DFT results

Task: estimate the r²SCAN result for monoclinic TiAs<sub>2</sub>O<sub>5</sub> in P2<sub>1</sub>/c.
Answer: computed band gap volume deformation potential 0.83 eV and computed direct-gap volume deformation potential a<sub>V</sub> 0.70 eV